amorphous mixed oxide of indium, gallium and zinc in the atomic proportions 2:1:1, Zn atom (bonded to 4 O; 3.19 Å from the defect) at an O vacancy with one H 2.3 Å away (charge -1; as H on metal; the missing O was bonded to 1 In and 2 Ga; the metals nearest to the vacant site are Ga at 1.7 Å, In at 1.7 Å, Ga at 2.2 Å, Zn at 3.2 Å and In at 3.2 Å)
functional: HSE06 on r²SCAN geometries
remark: such values missed their lab check; a learned potential made the glass; it may ionize in a larger cell; metals trap two of the electrons, and in HSE06 such forms are almost never as stable as charge +1; the sign means little, as η is near 1
nuclear quadrupole coupling constant C_Q of ⁶⁷Zn: -27.0 MHz

amorphous mixed oxide of indium, gallium and zinc in the atomic proportions 1:1:2, Zn atom (bonded to 4 O; 3.90 Å from the defect) at an O vacancy with one H 3.1 Å away (charge -1; as H on metal; the missing O was bonded to 1 In, 1 Ga and 2 Zn; the metals nearest to the vacant site are In at 1.7 Å, In at 2.1 Å, Zn at 2.2 Å, Ga at 2.7 Å and Zn at 3.2 Å)
functional: r²SCAN
remark: such values missed their lab check; a learned potential made the glass; metals trap two of the electrons, and in HSE06 such forms are almost never as stable as charge +1; includes a lasting rearrangement of the glass
nuclear quadrupole coupling constant C_Q of ⁶⁷Zn: 14.8 MHz
EFG asymmetry parameter η: 0.82

amorphous ternary oxide containing gallium and zinc in a mole ratio of 1 to 5, Zn atom (bonded to 4 O; 3.10 Å from the defect) at interstitial H (charge -1; as a hydroxyl; nearest metals Ga at 2.4 Å, Zn at 2.4 Å, Zn at 2.8 Å, Zn at 3.0 Å and Zn at 3.1 Å)
functional: LAK on r²SCAN geometries
remark: such values missed their lab check; a learned potential made the glass; metals trap two of the electrons, and in HSE06 such forms are almost never as stable as charge +1; includes a lasting rearrangement of the glass
nuclear quadrupole coupling constant C_Q of ⁶⁷Zn: -21.6 MHz

amorphous ternary oxide containing gallium and zinc in a mole ratio of 2 to 1, Zn atom (bonded to 4 O; 3.34 Å from the defect) at an O vacancy with two H 3.4 and 5.8 Å away (charge +2; as one H on metal and a hydroxyl; the missing O was bonded to 2 Ga and 1 Zn; the metals nearest to the vacant site are Ga at 1.7 Å, Ga at 2.0 Å, Zn at 2.2 Å, Ga at 3.3 Å and Zn at 3.4 Å)
functional: HSE06 on r²SCAN geometries
remark: such values missed their lab check; a learned potential made the glass; includes a lasting rearrangement of the glass
nuclear quadrupole coupling constant C_Q of ⁶⁷Zn: -14.1 MHz

glassy InGaZnO4, Zn atom (bonded to 4 O; 2.82 Å from the defect) at an O vacancy holding two H (charge 0; as one H on metal and a hydroxyl; the missing O was bonded to 3 In; nearest metals In at 2.0 Å, In at 2.2 Å, In at 2.3 Å, Zn at 3.0 Å and In at 3.2 Å)
functional: HSE06 on r²SCAN geometries
remark: such values missed their lab check; a learned potential made the glass; includes a lasting rearrangement of the glass
nuclear quadrupole coupling constant C_Q of ⁶⁷Zn: 24.1 MHz

amorphous In-Ga-Zn oxide (In:Ga:Zn = 2:1:3), Zn atom (bonded to 4 O; 2.51 Å from the defect) at an O vacancy holding two H (charge +2; as one H on metal and a hydroxyl; the missing O was bonded to 2 In and 2 Zn; nearest metals In at 2.1 Å, In at 2.2 Å, Zn at 2.6 Å, Zn at 3.1 Å and Zn at 3.2 Å)
functional: LAK on r²SCAN geometries
remark: such values missed their lab check; a learned potential made the glass
nuclear quadrupole coupling constant C_Q of ⁶⁷Zn: 23.5 MHz

amorphous ternary oxide containing gallium and zinc in a mole ratio of 1 to 2, Zn atom (bonded to 4 O; 2.55 Å from the defect) at interstitial H (charge +1; as a hydroxyl; nearest metals Ga at 2.4 Å, Zn at 2.5 Å, Zn at 2.5 Å, Zn at 2.7 Å and Zn at 2.7 Å)
functional: HSE06 on r²SCAN geometries
remark: such values missed their lab check; a learned potential made the glass; includes a lasting rearrangement of the glass
nuclear quadrupole coupling constant C_Q of ⁶⁷Zn: 24.5 MHz

amorphous mixed oxide of indium, gallium and zinc in the atomic proportions 10:1:1, Zn atom (bonded to 4 O; 3.68 Å from the defect) at an O vacancy holding one H (charge +1; as H on metal; the missing O was bonded to 4 In; nearest metals In at 2.1 Å, In at 2.1 Å, In at 2.5 Å, In at 2.9 Å and Zn at 3.7 Å)
functional: LAK on r²SCAN geometries
remark: such values missed their lab check; a learned potential made the glass
nuclear quadrupole coupling constant C_Q of ⁶⁷Zn: -16.5 MHz

amorphous In-Zn oxide (In:Zn = 1:2), Zn atom (bonded to 4 O; 3.31 Å from the defect) at an O vacancy (charge +2; the missing O was bonded to 2 In and 2 Zn; nearest metals Zn at 1.7 Å, In at 2.2 Å, In at 2.3 Å, Zn at 2.9 Å and Zn at 3.2 Å)
functional: r²SCAN
remark: such values missed their lab check; a learned potential made the glass
nuclear quadrupole coupling constant C_Q of ⁶⁷Zn: 25.3 MHz
EFG asymmetry parameter η: 0.26

amorphous In-Zn oxide (In:Zn = 1:3), Zn atom (bonded to 4 O; 2.81 Å from the defect) at an O vacancy (charge +2; the missing O was bonded to 1 In and 3 Zn; nearest metals Zn at 2.1 Å, Zn at 2.1 Å, In at 2.5 Å, Zn at 2.8 Å and In at 3.3 Å)
functional: LAK on r²SCAN geometries
remark: such values missed their lab check; a learned potential made the glass
nuclear quadrupole coupling constant C_Q of ⁶⁷Zn: 33.4 MHz

amorphous mixed oxide of indium, gallium and zinc in the atomic proportions 2:3:1, Zn atom (bonded to 4 O; to 5 O without the defect; 2.26 Å from the defect) at an O vacancy (charge +2; the missing O was bonded to 2 In and 2 Zn; nearest metals In at 1.8 Å, Zn at 2.0 Å, Zn at 2.3 Å, In at 3.0 Å and Ga at 3.3 Å)
functional: LAK on r²SCAN geometries
remark: such values missed their lab check; a learned potential made the glass
nuclear quadrupole coupling constant C_Q of ⁶⁷Zn: 48.2 MHz

amorphous ternary oxide containing indium and zinc in a mole ratio of 1 to 5, Zn atom (bonded to 4 O at 1.91 to 2.01 Å) (the lower in coupling of 2 such), defect-free, melt-quenched sample 3
functional: LAK on r²SCAN geometries
remark: such values missed their lab check; a learned potential made the glass
nuclear quadrupole coupling constant C_Q of ⁶⁷Zn: 17.7 MHz